- YZrRu2 (P4/mmm, #123), isolated Hg impurity: r2SCAN solution enthalpy ΔH_sol of mercury 0.06 eV, Hg solution enthalpy at saturation 1.10 eV, Hg-induced volume change per dopant atom 9.5 Å³